Simulation summary

At the r²SCAN level, NiPt₂Fe (space group #123) (remark: not the ground state) shows a volume per atom of 13.5 Å3/atom.

According to PBE+D3(BJ), Pt4S3Se5 (space group P3m1) (-1.6% biaxial strain in the (0001) plane) has a strain along the (0001) plane normal of 2.541 %.

According to r²SCAN, ordered Sr₀.₅Ca₀.₅TiO₃ (space group #25) has a calculated Eg^dir of 2.704 eV.

According to GGA-PBE, Pb₃SiGe₄ (space group #215) has a ΔEf of 0.24 eV atom⁻¹.